Simulation summary

With r²SCAN+rVV10//rev-vdW-DF2, we obtain for the reaction 10/3 RhAl(s) + Rh(Me-amd)(CO)2(g) → 2/3 Al2O3(s) + 2 AlN(s) + 13/3 Rh(s) + 15/4 C(s) + 9/4 CH4(g) (Me-amd: N,N'-dimethylacetamidinate) (remark: this method missed its lab check, putting depositions too far uphill) a ΔEel for the reaction of -9.31 eV, a Gibbs free energy of reaction at 200 °C and 1 bar partial pressure of each gas of -9.28 eV, a Gibbs free energy of reaction at 300 °C and 1 bar partial pressure of each gas of -9.24 eV and a Gibbs free energy of reaction at 400 °C and 1 bar partial pressure of each gas of -9.19 eV.
With optB88-vdW//rev-vdW-DF2, we obtain for the reaction 1/2 [RhCl(CO)2]2(g) + 4 SiH2Cl2(g) → RhSi(s) + 3 SiHCl3(g) + 2 CO(g) + 5/2 H2(g) (remark: this method missed its lab check, putting depositions too far uphill) a ΔEel for the reaction of -0.91 eV, a Gibbs free energy of reaction at 200 °C and 1 bar partial pressure of each gas of -2.69 eV, a Gibbs free energy of reaction at 300 °C and 1 bar partial pressure of each gas of -3.02 eV and a Gibbs free energy of reaction at 400 °C and 1 bar partial pressure of each gas of -3.35 eV.